[r2SCAN] MoBa3N4 in Pbca: me* along a = 0.70 m_e, electron effective mass along [001] = 0.81 m_e, electron effective mass along the b axis = 3.3 m_e
[r2SCAN] Ho3CeS6 in P21/m: electron effective mass along the b axis = 0.47 m_e, me* at 8° from the ab-plane normal = 0.92 m_e, electron effective mass at 8° from the a axis = 1.6 m_e
[r2SCAN+rVV10] CuAs4S3Cl in Pbcm: me* along a = 0.54 m_e, electron effective mass along [001] = 0.89 m_e, electron effective mass along the b axis = 1.8 m_e
[r2SCAN+rVV10] ZnLi2Se2 in P3m1: effective mass of electrons in the (001) plane = 0.16 m_e, electron effective mass along [001] = 0.24 m_e
[r2SCAN] U3RaK4O12 in R-3m: effective mass of electrons in the (001) plane = 49 m_e
[r2SCAN+U] ScNiSr3O6 in C2/c: electron effective mass along the b axis = 2.9 m_e, me* along a = 3.1 m_e
[r2SCAN] Zn2NCl in I-42d: effective mass of electrons in the (001) plane = 0.25 m_e, electron effective mass along [001] = 0.28 m_e
[r2SCAN+U+rVV10] TiAl2I4Br4 in C2/m: electron eff. mass (2° off the (100) normal) = 15 m_e, electron effective mass along the b axis = 42 m_e
[r2SCAN+rVV10] C6H12O in Pc: electron effective mass along the b axis = 1.1 m_e, electron mass 22° off the [10−1] direction = 4.7 m_e, effective electron mass m*e (∥ [101]) = 7.8 m_e
[r2SCAN] Ge5F12 in P21/c: me* at 3° from the ab-plane normal = 1.8 m_e, electron effective mass along the b axis = 1.8 m_e, electron effective mass at 3° from the a axis = 4.5 m_e
[r2SCAN+rVV10] C13H18N2O3Sn in P-1: me* at 3° from c = 1.4 m_e, electron mass 11° off the [1−10] direction = 16 m_e
[r2SCAN+U+rVV10] MnErCsCl6 in P312: effective mass of electrons in the (001) plane = 4.3 m_e, electron effective mass along [001] = 22 m_e
[r2SCAN] La(SeO3)F in P-1: electron mass 6° off the [111] direction = 0.83 m_e, electron effective mass at 14° from the a axis = 5.1 m_e, electron mass 8° off the [01−1] direction = 26 m_e
[r2SCAN+U] SrCeScO4 in Cmc21: electron effective mass along [001] = 7.2 m_e
[r2SCAN] Cs3KHg2F8 in P-3m1: effective mass of electrons in the (001) plane = 0.84 m_e, electron effective mass along [001] = 0.86 m_e
[r2SCAN+rVV10] C9H12N8 in P-1: conduction-band effective mass 10° off the ac-plane normal = 2.7 m_e, electron effective mass at 10° from the a axis = 6.7 m_e